DFT results

DFT (PBEsol) predicts that Rb4KNaAu2O2 (space group P4/mmm, #123) (under biaxial strain of -4.5% in the (001) plane, other dimensions fixed) has a nearest-neighbor distance averaged over all atoms of 2.700 Å, a shortest K–neighbor distance in the first coordination shell of 2.584 Å and a largest K–ligand distance in the first coordination shell of 2.584 Å.